DFT results

* WReS3Se (space group P3m1): LDA (remark: doubtful: it includes the strain energy of another functional's geometry) enthalpy of formation -0.76 eV/atom
* VFeP₂S₆ (space group C2), +2% biaxial strain in (001), no Poisson relaxation: HSE06 net spin moment 0.10 μB/atom
* Lu₄AsPSe₃ (space group P6̄m2): PBEsol enthalpy of formation -1.29 eV/atom
* ordered Si₀.₅Sn₀.₅ (space group P6₃/mmc): LDA (remark: doubtful) mean density of states in a window of roughly ±0.2 eV centred on E_F 0.529 states/eV per atom
* Cd4S3Se (space group P3m1): GLLB-SC harmonic mean of the directional hole effective masses 0.422 m_0
* cotunnite-type SrH2 (space group Pnma), -3.6% biaxial strain in the (001) plane, other dimensions held: PBE softest optical mode frequency at q = 0 (negative if unstable) 82.03 cm⁻¹, direction-averaged optical dielectric constant 4.187, long-wavelength index of refraction (isotropic average) 2.046
* ordered Zr₀.₂₅Ti₀.₇₅O₂ (space group Cmmm), -0.8% biaxial strain parallel to (010): vdW-DF calculated band gap 1.93 eV
* Co₂RhNiP₂ (space group P6̄2m), under 10 GPa: r2SCAN largest on-site spin moment 0.687 Bohr magnetons
* CsBiV₂O₇ (space group Pmc2₁): PBE+U mean atomic volume 14.5 Å³ per atom
* PbSi₅C₅Sn (space group P3m1), +0.8% biaxial strain parallel to (0001): LDA mean density of states in a window of roughly ±0.4 eV centred on E_F 0.138 states/eV per atom
* L21 Fe2CoGa (space group Fm-3m): PBE length of lattice vector a 5.765 angstrom, density ρ 8.333 g cm⁻³, average nearest-neighbor distance 2.496 angstrom; vs observed: a = 5.767 Å (L2_1)
* TiVCo2Si2 (space group P21/m), +2% biaxial strain in the (001) plane, other dimensions held: LDA average nearest-neighbor distance 2.351 angstrom, shortest Co nearest-neighbour distance 2.245 angstrom, longest Co bond length in the first coordination shell 2.315 angstrom